Simulation summary

glassy Ge–Sb–Te–Se (32 at.% Ge, 16 at.% Sb, 21 at.% Te and 31 at.% Se)
functional: r2SCAN+rVV10
remark: a learned potential made the glass; its conductivities tend to be high
k_min(300 K) in the Cahill-Pohl model: 0.30 W/m-K
Cahill-Pohl minimum thermal conductivity at high temperature: 0.31 W/m-K
longitudinal speed of sound: 2.54 km s⁻¹
transverse speed of sound: 1.39 km s⁻¹

glassy Si0.461B0.258C0.281:H (11 at.% H, 2.275 g/cc)
functional: r2SCAN+rVV10
remark: a learned potential made the glass
k_min(300 K) in the Cahill-Pohl model: 1.5 W/m-K
Cahill-Pohl minimum thermal conductivity at high temperature: 2.0 W/m-K
longitudinal speed of sound: 8.77 km s⁻¹
transverse speed of sound: 5.37 km s⁻¹